DFT results

formula  case  theory  remark  result
the reaction Al(CH3CH(CH2)CH3)3Br* + TiBr3* → Al(CH3CH(CH2)CH3)2Br* + Ti(CH3CH(CH2)CH3)Br3* on Al-terminated γ-TiAl(110)  -  r2SCAN+rVV10//rev-vdW-DF2  this method puts whole depositions too far uphill; the energy of spin polarization is rev-vdW-DF2's; the slab's lower magnetic state isn't used  reaction energy with each species adsorbed separately -0.69 eV
the sublimation 1/2 Al2(C4H7O2)2(Et)4(s) → AlC8H17O2(g) (C4H7O2 has SMILES CC(=O)C(C)[O-])  molecular crystal, space group P-1, 2 formula units per primitive cell, an ordered model of a disordered crystal  r2SCAN-D4//rev-vdW-DF2  the same calculation in rev-vdW-DF2 missed its lab check on differences between like compounds  static sublimation energy without vibrational contributions 141.6 kJ mol⁻¹; heat of sublimation at 298 K (approximated as static energy − 2RT) 136.6 kJ mol⁻¹
a-InGaZnO₄ (cooling rate 270 K/ps)  O atom (bonded to 1 In and 2 Ga at 1.84 to 2.24 Å), defect-free, quenched sample 3  r2SCAN with semicore states  such values missed their lab check; a learned potential made the glass  C_Q(¹⁷O) 4.11 MHz
Co(CO)₃(NO) adsorbed on H-terminated Si(100)-(2×1) with one H per dimer atom  coverage 0.85 per nm², reacted: 1 of its O on 1 Si, its N on 1 Si, inserted into a surface bond, and in the surface 1 Si-Si bond opened  r2SCAN+rVV10  not checked against measurements; other products may be lower  energy change on reactive adsorption of the gas-phase molecule (negative if exothermic) -0.54 eV